First-principles data

Calculations on vanadium (V, which isn't a vacancy) on In's site in bixbyite In2O3 in Ia-3 (charge +1, spin 1/2, on the In site with 6 O at a mean 2.19 Å, about C2 symmetry, nucleus: In with 6 O at 2.15 to 2.35 Å, 3.37 Å from the atom with the most spin, mean of 2 alike) with PBEsol on HSE06 geometries (remark: the isotropic part lacks core polarization) yield an indium-115 isotropic HFC constant of 78.4 MHz and a b(¹¹⁵In) (A∥ = a + 2b) of 0.62 MHz.